Simulation summary

crystal, symmetry, system, theory, E_vac − EF [eV]
intermetallic Fe₄Pd₄Ni, I4/mmm, "(100) face, 8.0 Å film", PBEsol, 4.55